Simulation summary

Calculations on Gd12Co4Cu3 [Immm] with r²SCAN yield a formation energy from the elements of 0.0 eV per atom.
With r2SCAN+rVV10, we obtain for Cd(H2PO2)2 (cadmium hypophosphite) [C2/c, #15] a formation energy from the elements of -1.2 eV per atom.
Calculations on MnVO3 [Cc, #9] with r2SCAN+U yield a formation energy from the elements of -2.3 eV per atom.
Calculations on Fe3Ni [R-3m, #166] with r²SCAN yield a formation energy from the elements of 0.0 eV per atom.
Calculations on LiY2FeO6 [P21/c, #14] with PBE yield a formation energy from the elements of -2.5 eV per atom.
Calculations on KLaW2O8 [I-4] with r²SCAN yield a formation energy from the elements of -2.8 eV per atom.
Calculations on K4Ra2SnAs4 [P61, #169] with r2SCAN+rVV10 yield a formation energy from the elements of -0.8 eV per atom.
Calculations on SrP2N4 [P6322, #182] with PBE yield a formation energy from the elements of -0.8 eV per atom.
Calculations on TiNb2O3 [Imma, #74] with r2SCAN+U yield a formation energy from the elements of -2.4 eV per atom.
Calculations on Ba2Zn2Pt2F3 [P4/nmm] with r²SCAN yield a formation energy from the elements of -2.3 eV per atom.
With r²SCAN, we obtain for Ni4Be5P [R-3m, #166] a formation energy from the elements of -0.3 eV per atom.
In the lab, CaO (lime, Fm-3m) shows a formation enthalpy of -635.09 kJ/mol (298 K, calorimetry). With r²SCAN, we obtain for CaO (calcium oxide) [P63/mmc, #194] a formation energy from the elements of -3.1 eV per atom.
Calculations on BC8N [R3m, #160] with r2SCANh yield a formation energy from the elements of -0.1 eV per atom.
Calculations on SrCeAlO4 [I4mm, #107] with r²SCAN yield a formation energy from the elements of -3.4 eV per atom.
With r2SCAN+rVV10, we obtain for Ge3SbI5 [P3m1, #156] a formation energy from the elements of -0.2 eV per atom.
With r²SCAN, we obtain for Li10Mn8Ni9Ge9 [I-4m2, #119] a formation energy from the elements of -0.3 eV per atom.
In the lab, MnBi (P63/mmc) shows a formation enthalpy of -4.7 kcal/mol (298 K). With r²SCAN, we obtain for MnBi (manganese bismuth) [P4/nmm, #129] a formation energy from the elements of 0.2 eV per atom.
With r²SCAN, we obtain for YCu4Mn3O12 [Im-3, #204] a formation energy from the elements of -1.6 eV per atom.
With r²SCAN, we obtain for K3NpMo2O10 [P-1] a formation energy from the elements of -2.5 eV per atom.
Calculations on Zn4BeTe5 [I-4, #82] with r2SCAN+rVV10 yield a formation energy from the elements of -0.5 eV per atom.
With rev-vdW-DF2, we obtain for Lu2CSe [R-3m, #166] a formation energy from the elements of -1.2 eV per atom.
Calculations on TiCrC2 [P63/mmc, #194] with r²SCAN yield a formation energy from the elements of -0.4 eV per atom.
With r²SCAN, we obtain for LaTiO2N (lanthanum titanium oxynitride) [I212121, #24] a formation energy from the elements of -3.0 eV per atom.
With r2SCAN+rVV10, we obtain for CsAuO2 [Cmcm] a formation energy from the elements of -0.9 eV per atom.